Q: What does optB88-vdW on rev-vdW-DF2 geometries give for an ordered monolayer of the sulfonic acid C18H38O3S (R-SO3H → RSO3* + ½ H2, R = octadecyl) on Ag(111) (clean surface) (molecular coverage 3.97 nm⁻², 2 per periodic cell) (remark: not checked against measurements; noisy by about 0.05 eV)?
A: The work function of the surface without the monolayer is 4.80 eV.